r2SCAN run on Na3In2CoO6 in C2/m, no. 12 finished: formation energy from the elements = -1.77 eV atom⁻¹